Simulation summary

Compound; Symmetry; Method; Result
Cu1 Ga1 U1; P6_3/mmc, hexagonal; r2SCAN meta-GGA; "copper electric field gradient (Vzz) -0.93 ×10²¹ V/m²; EFG asymmetry parameter η at the Cu site 0.16; Cu quadrupolar coupling constant CQ (absolute value) 4.96 MHz; max. NQR freq. (Cu) 2.49 MHz; gallium electric field gradient (Vzz) 2.70 ×10²¹ V/m²; EFG asymmetry parameter η at the Ga site 0.08"
Au2 Ba3 Zn1; P4/mmm, tetragonal; r2SCAN meta-GGA; "zinc electric field gradient (Vzz) 1.29 ×10²¹ V/m²; EFG asymmetry parameter η at the Zn site 0.00; Zn quadrupolar coupling constant CQ (absolute value) 3.79 MHz; max. NQR freq. (Zn) 1.14 MHz"
In2 Mg1; Cmcm, orthorhombic; r2SCAN meta-GGA; "magnesium electric field gradient (Vzz) -0.27 ×10²¹ V/m²; EFG asymmetry parameter η at the Mg site 0.85; Mg quadrupolar coupling constant CQ (absolute value) 1.30 MHz; max. NQR freq. (Mg) 0.352 MHz"
MgZnW2N4; P-3m1; r2SCAN meta-GGA; "magnesium electric field gradient (Vzz) -0.125 ×10²¹ V/m²; EFG asymmetry parameter η at the Mg site 0.00; Mg quadrupolar coupling constant CQ (absolute value) 0.603 MHz; max. NQR freq. (Mg) 0.181 MHz; zinc electric field gradient (Vzz) -1.16 ×10²¹ V/m²; EFG asymmetry parameter η at the Zn site 0.00"
Zn2GaAl9; P4/mmm; r2SCAN meta-GGA; "gallium electric field gradient (Vzz) 0.42 ×10²¹ V/m²; EFG asymmetry parameter η at the Ga site 0.00; Ga quadrupolar coupling constant CQ (absolute value) 1.74 MHz; max. NQR freq. (Ga) 0.868 MHz"
TlAlSn2F8; P-1; r2SCAN meta-GGA; "tin electric field gradient (Vzz) -17.1 ×10²¹ V/m²; EFG asymmetry parameter η at the Sn site 0.16"
Cu1 Rh1 S2; R-3m, rhombohedral; r2SCAN meta-GGA; "copper electric field gradient (Vzz) -10.4 ×10²¹ V/m²; EFG asymmetry parameter η at the Cu site 0.00; Cu quadrupolar coupling constant CQ (absolute value) 55.2 MHz; max. NQR freq. (Cu) 27.6 MHz; rhodium electric field gradient (Vzz) 4.91 ×10²¹ V/m²; EFG asymmetry parameter η at the Rh site 0.00"
Fe2 Mo3 N1; P4_132, cubic; r2SCAN meta-GGA; nitrogen electric field gradient (Vzz) -0.04 ×10²¹ V/m²
Ba2 Ga2 Rh1; C2/m, monoclinic; r2SCAN meta-GGA; "rhodium electric field gradient (Vzz) -4.96 ×10²¹ V/m²; EFG asymmetry parameter η at the Rh site 0.09"
La8Sb3Te4S; R-3m; r2SCAN+rVV10; "antimony electric field gradient (Vzz) -1.32 ×10²¹ V/m²; EFG asymmetry parameter η at the Sb site 0.67; Sb quadrupolar coupling constant CQ (absolute value) 17.4 MHz; max. NQR freq. (Sb) 4.85 MHz; sulfur electric field gradient (Vzz) 0.46 ×10²¹ V/m²; EFG asymmetry parameter η at the S site 0.00"
Ca1 Rh2 Sn2; P4/nmm, tetragonal; r2SCAN meta-GGA; "calcium electric field gradient (Vzz) 0.69 ×10²¹ V/m²; EFG asymmetry parameter η at the Ca site 0.00; Ca quadrupolar coupling constant CQ (absolute value) 0.677 MHz; max. NQR freq. (Ca) 0.145 MHz"
B2 Ba1 Rh3; P6/mmm, hexagonal; r2SCAN meta-GGA; "barium electric field gradient (Vzz) 29.9 ×10²¹ V/m²; EFG asymmetry parameter η at the Ba site 0.00; Ba quadrupolar coupling constant CQ (absolute value) 171 MHz; max. NQR freq. (Ba) 85.3 MHz; rhodium electric field gradient (Vzz) -1.44 ×10²¹ V/m²; EFG asymmetry parameter η at the Rh site 0.83"
Al1 Fe1 Gd3 S7; P6_3, hexagonal; r2SCAN meta-GGA; "gadolinium electric field gradient (Vzz) -12.1 ×10²¹ V/m²; EFG asymmetry parameter η at the Gd site 0.36; Gd quadrupolar coupling constant CQ (absolute value) 371 MHz; max. NQR freq. (Gd) 190 MHz; iron electric field gradient (Vzz) 15.1 ×10²¹ V/m²; EFG asymmetry parameter η at the Fe site 0.26"
Cu1 Mg4 Sc5; P4/mmm, tetragonal; r2SCAN meta-GGA; "copper electric field gradient (Vzz) -0.50 ×10²¹ V/m²; EFG asymmetry parameter η at the Cu site 0.00; Cu quadrupolar coupling constant CQ (absolute value) 2.65 MHz; max. NQR freq. (Cu) 1.32 MHz"
LiSrAlF6 (LiSAF); -; r2SCAN meta-GGA; "fluorine electric field gradient (Vzz) 5.76 ×10²¹ V/m²; EFG asymmetry parameter η at the F site 0.27"
C9H11IO3; P-1, triclinic; r2SCAN+rVV10; "iodine electric field gradient (Vzz) 108 ×10²¹ V/m²; EFG asymmetry parameter η at the I site 0.03; I quadrupolar coupling constant CQ (absolute value) 1803 MHz; max. NQR freq. (I) 541 MHz"